- K2TeO3 in P-3, no. 147: DFT (r2SCAN) ΔHf -1.7 eV/atom
- Y3Sc3FeSb2 in Amm2: DFT-PBEsol ΔHf -0.6 eV/atom
- CrMnTe2 in P4/mmm, no. 123: DFT-PBE ΔHf 0.0 eV/atom
- CsRbPb2Sn2O7 in P3: DFT-PBE (remark: doubtful: it includes the strain energy of another functional's geometry) ΔHf -1.3 eV/atom
- Zn3Cd5S4Se2Te2 in Cm: PET-MAD-S 1.6 (machine-learned potential) ΔHf -0.8 eV/atom
- Ba8HfZrO12 in R-3: PW91 (remark: doubtful: it includes the strain energy of another functional's geometry) ΔHf -3.0 eV/atom
- Pb4Sn2Sb2O13 in Imm2, no. 44: DFT-PBEsol ΔHf -1.5 eV/atom
- Ga2Al3As5 in R3m, no. 160: DFT-PBE ΔHf -0.4 eV/atom
- Al4In2WO12 in P1: DFT-PBEsol ΔHf -2.4 eV/atom
- HfTiN2 in P4/mmm, no. 123: PET-MAD-S 1.6 (machine-learned potential) ΔHf -1.9 eV/atom
- BaCd11 in I41/amd: DFT (r2SCAN) ΔHf -0.2 eV/atom
- marcasite FeTe2 in Pnnm: DFT (LDA) (remark: doubtful: it includes the strain energy of another functional's geometry) ΔHf -0.3 eV/atom; vs experiment: formation enthalpy = -17.2 kcal/mol (298 K)